Computed values

Compound; Symmetry; Case; Theory; Result
PbAuPr; P63mc; -; GGA-PBEsol; "mean density of states in a window of roughly ±0.2 eV centred on E_F 2.529 states/eV per atom; spin polarization near the Fermi level 92.69 %; largest local spin magnetic moment μ_spin 2.018 μ_B"
B4N2PAs; R3m; -1.5% uniaxial strain along [0001]; GGA-PBEsol; "mean density of states in a window of roughly ±0.2 eV centred on E_F 0.033 states/eV per atom; E(ε) − E(0) 3.415 meV per atom; uniaxial stress (tension positive) -8.221 GPa"
CoCuSn8; C222; on the lattice of CuPtSn8; r²SCAN; mean density of states in a window of roughly ±0.2 eV centred on E_F 0.423 states/eV per atom
PdB4; R-3m; -; HISS+SOC; mean density of states in a window of roughly ±0.2 eV centred on E_F 0.078 states/eV per atom
NiMo; Pmma; under +6.75% shear between [001] and [100]; GGA-PBEsol; "mean density of states in a window of roughly ±0.2 eV centred on E_F 0.909 states/eV per atom; Fermi-surface average of v_F 3.188 10⁵ m/s; E(ε) − E(0) 18.93 meV per atom; σ_shear 6.779 GPa"
ZnCo2Ge2; P-3m1; -; SCAN; mean density of states in a window of roughly ±0.2 eV centred on E_F 0.592 states/eV per atom
Pb2La; I41/amd; -; HSE; mean density of states in a window of roughly ±0.2 eV centred on E_F 0.430 states/eV per atom
InZn4La; Cmmm; constrained to the LaCu4In lattice; SOGGA; mean density of states in a window of roughly ±0.2 eV centred on E_F 0.269 states/eV per atom
ScGd3S; Pm-3m; -; r²SCAN; "mean density of states in a window of roughly ±0.2 eV centred on E_F 0.756 states/eV per atom; spin polarization near the Fermi level -32.01 %; Voigt–Reuss–Hill shear modulus 33.75 GPa; E_VRH 84.13 GPa; C11 124.1 GPa; C12 20.85 GPa"
Ga2CdPt2; P-3m1; -; WC; mean density of states in a window of roughly ±0.2 eV centred on E_F 0.355 states/eV per atom
InPd; Pm-3m; (111) biaxial strain, ε = +2%; r²SCAN; "mean density of states in a window of roughly ±0.2 eV centred on E_F 0.325 states/eV per atom; Fermi-surface average of v_F 10.83 10⁵ m/s; E(ε) − E(0) 7.867 meV per atom; average in-plane normal stress (+ tensile, − compressive) 3.989 GPa"
In2Zn2YLa; P-3m1; -; r²SCAN; "mean density of states in a window of roughly ±0.2 eV centred on E_F 0.521 states/eV per atom; Voigt–Reuss–Hill shear modulus 44.76 GPa; E_VRH 109.1 GPa; C11 139.4 GPa; C12 40.32 GPa; C13 39.08 GPa"
ordered Zr0.5Ti0.5Te2; C2/m; at 1 GPa; DFT-LDA; mean density of states in a window of roughly ±0.2 eV centred on E_F 0.408 states/eV per atom
Mo4NbTi; F-43m; -; DFT-LDA; mean density of states in a window of roughly ±0.2 eV centred on E_F 0.848 states/eV per atom
Mn3LiS4F2; P-3m1; ε = +2% along [11-20], all other strain components zero; DFT-LDA; "mean density of states in a window of roughly ±0.2 eV centred on E_F 0.383 states/eV per atom; spin polarization near the Fermi level 67.13 %; largest local spin magnetic moment μ_spin 4.218 μ_B"
Sc3NiCu2; Cmmm; -3% biaxial strain in the (001) plane; AM05; mean density of states in a window of roughly ±0.2 eV centred on E_F 0.695 states/eV per atom